Within PET-MAD-S 1.6+D3(BJ) (machine-learned potential), BaAlBO3F2 (P63/m) is found to have a mean lattice thermal conductivity at 300 K of 3.596 W/(m K), a lattice thermal conductivity across the c axis at 300 K of 3.809 W/(m K), a lattice thermal conductivity along the c axis at 300 K of 3.169 W/(m K) and a mean lattice thermal conductivity at 300 K with a single isotope of each element of 3.638 W/(m K).